First-principles data

Within r²SCAN, Pt2SnSb (P-6m2) is found to have a ΔH_f of -0.5 eV atom⁻¹.
A (100)-oriented surface of cubic antiperovskite Ca3AuN was studied in r²SCAN, where its surface formation energy equals 0.7 J m-2.
Within r²SCAN, a (102)-oriented surface of Ca4NiAu7 (Pm) (no spin) is found to have a surface formation energy of 0.9 J m-2.
Within r²SCAN, KTi3C2O2 (R-3m) is found to have a ΔH_f of -1.8 eV atom⁻¹.
Within r2SCAN+rVV10, TaNi2Te2 (Pnma) is found to have a density of 9.30 g/cm3, an energy above the convex hull of competing phases of 3 meV per atom, a crystal binding energy relative to isolated atoms of 5.02 eV atom⁻¹ and an electronic density of states at the Fermi level N(E_F) of 0.46 per eV per atom.
A (110)-oriented surface of Mg3Pt17Ga4 (Pmmm) was studied in r²SCAN, where its surface formation energy equals 1.8 J m-2.
Within r2SCAN+rVV10, Sn2SiSe4 (P2_12_12_1) is found to have a ΔH_f of -0.5 eV atom⁻¹.
CdTiO3 (R3c) was studied in r²SCAN, where its ΔH_f equals -2.5 eV atom⁻¹. In the lab, CdTiO3 (hexagonal, R-3) shows a formation enthalpy of -1186.6 kJ/mol (298 K).
Within r²SCAN, Mo16Ga5Al7B16 (Cmm2) is found to have a density of 7.47 g/cm3, an energy above the convex hull of competing phases of 24 meV per atom, a crystal binding energy relative to isolated atoms of 5.61 eV atom⁻¹ and an electronic density of states at the Fermi level N(E_F) of 0.25 per eV per atom.
Mg5Cr7O16 (Cmm2) was studied in r²SCAN (remark: the magnetic order is undecided), where its net magnetization equals 0.4 μB per atom.
A (110)-oriented surface of Zr15GeO32 (P1) was studied in r²SCAN, where its surface formation energy equals 1.3 J m-2.
HgCdBe2Te4 (I-4) was studied in r2SCAN+rVV10, where its atomic volume equals 28 A^3/atom.
Within rev-vdW-DF2, K2Th2As3 (R-3m) is found to have an interlayer slip barrier per unit area of 0.21 meV/Å^2 and a sliding barrier ΔE_slide (larger value if there are two inequivalent gaps) of 0.21 meV/Å^2.
Within r2SCAN+rVV10, PbSnTe2 (P2_1/m) is found to have an atomic volume of 33 A^3/atom.
Al3SbBr6 (P6_3) was studied in r2SCAN+rVV10, where its ΔH_f equals -1.0 eV atom⁻¹.
Ni9O14 (C2) was studied in r2SCAN+U, where its energy to create one oxygen vacancy on a crystal facet equals 0.56 eV.
Ca3LaSb3 (R-3) was studied in r2SCAN+rVV10, where its compression modulus equals 39 GPa.
In3BiSe (P2_1/m) was studied in r2SCAN+rVV10, where its ΔH_f equals -0.2 eV atom⁻¹.
BeSiN2 (Pmc2_1) was studied in r²SCAN, where its ΔH_f equals -1.4 eV atom⁻¹.
Sc6HfNb5O24 (P-1) was studied in r²SCAN, where its ΔH_f equals -3.3 eV atom⁻¹.
Within r2SCAN+rVV10, La3GeTe2 (C2/m) is found to have a compression modulus of 59 GPa.
Y3BiS6 (C2/m) was studied in HSE, where its computed E_gap equals 2.5 eV.
Hf18Si19 (Pmmn) was studied in r²SCAN, where its elastic shear modulus equals 102 GPa and its E-modulus equals 251 GPa.
Within r²SCAN, a (111)-oriented surface of Heusler AgAuZn2 is found to have a workfunction of 4.2 eV.